| formula | case | theory | remark | C 1s binding energy (referenced to the vacuum level of the adsorbate-free surface, calibrated to one measured line) [eV] |
|---|---|---|---|---|
| TMS-functionalized α-cristobalite SiO$_{2}$(101) with 2.4 O-TMS and 2.4 OH per nm² | surface C atom (bonded to 3 H, and to O of the adsorbate; 1.2 Å below the adsorbate-free surface's top heavy atom) beside reacted H2O2 (split into CH4O (with CH3 from the slab, with no bond to the surface) and OH (on Si)), adsorption density 0.61 nm⁻² | HSE06 ΔSCF on r2SCAN+rVV10 geometries | its lab check passed, but had no case like this; one of several forms of this termination; other products may be lower | 290.91 |